First-principles data

r2SCAN+rVV10 gives C13H10CdFNO5 in P-1 a Bader partial charge averaged over N sites of -1.34 e, a Bader partial charge averaged over H sites of 0.21 e, a Bader partial charge averaged over Cd sites of 1.36 e, a Bader partial charge averaged over C sites of 0.38 e, a Bader partial charge averaged over O sites of -1.25 e and a Bader partial charge averaged over F sites of -0.70 e.

r2SCAN predicts that Mg<sub>3</sub>BN<sub>3</sub> in P4/mmm has a Bader partial charge averaged over Mg sites of 1.71 e, a Bader partial charge averaged over B sites of 2.14 e and a Bader partial charge averaged over N sites of -2.42 e.